Simulation summary

Crystal	System	Functional	Mean Bader net atomic charge on gadolinium [e]	Mean Bader net atomic charge on hafnium [e]	Mean Bader net atomic charge on zirconium [e]	Mean Bader net atomic charge on oxygen [e]
polar orthorhombic (Pca21) Hf0.5Zr0.5O2 with Gd on 6.25% of the cation sites and compensating vacancies on 1.56% of the O sites	(001) film at +1% biaxial strain, one quasi-random Hf15Zr15Gd2O63 cell	r²SCAN+rVV10	2.20	2.73	2.69	-1.36